Q: What does LDA give for a two-dimensional (2D) nanosheet of CoSBr [C2/m, No. 12] (2L)?
A: The calculated lowest direct bandgap is 0.496 eV.